Simulation summary

Task: estimate the r2SCAN meta-GGA result for a self-trapped hole (STH) in hexagonal yttrium indium oxide in P6$_3$cm, no. 185.
Answer: trapping energy 0.37 eV, level above valence band 1.29 eV, distortion energy 0.92 eV and hopping barrier 0.22 eV

Q: What does r2SCAN meta-GGA give for a self-trapped hole in MgCd3O4 in Pmmm (remark: no self-trapped carrier was found)?
A: The trapping energy is 0.00 eV.

Q: What does r2SCAN meta-GGA give for a self-trapped electron in NaS2 in I-42d?
A: The trapping energy is 0.69 eV, the level below conduction band is 1.81 eV and the distortion energy is 1.12 eV.

Task: estimate the r2SCAN+rVV10 result for a self-trapped hole (STH) in C$_{32}$H$_{22}$F$_{10}$N$_2$O$_6$ in P$\bar{1}$, no. 2.
Answer: trapping energy 0.19 eV, level above valence band 0.51 eV and distortion energy 0.32 eV

Q: What does r2SCAN+rVV10 give for a self-localized electron in BaCuScTe$_2$Se in Cmcm, no. 63 (remark: no self-trapped carrier was found)?
A: The trapping energy is 0.00 eV.

Q: What does r2SCAN+rVV10 give for a self-trapped hole (STH) in 1T-zirconium(IV) sulfide in P$\bar{3}$m1, no. 164 (remark: no self-trapped carrier was found)?
A: The trapping energy is 0.00 eV.

Q: What does r2SCAN meta-GGA give for a self-trapped hole in CaLaGa3S7 in P21?
A: The trapping energy is 0.42 eV, the level above valence band is 1.13 eV, the distortion energy is 0.71 eV and the hopping barrier is 0.23 eV.

Task: estimate the r2SCAN+rVV10 result for a self-trapped hole (STH) in Sr$_2$YAlTe$_5$ in Cmc2$_1$, no. 36 (remark: no self-trapped carrier was found).
Answer: trapping energy 0.00 eV